ScSn (Cmcm)
functional: DFT-r2SCAN
resistivity times mean free path along worst axis: 35.2 ×10⁻¹⁶ Ω m²

rhombohedral Ca2Ir3O8 (R-3m, no. 166)
functional: DFT-r2SCAN
electrons per atom (filled shells, Ir 5d): 6.8
band centre from the Fermi level (filled shells, Ir 5d): -3.24 eV
electrons per atom (filled shells, O 2p): 5.0
band centre from the Fermi level (filled shells, O 2p): -4.57 eV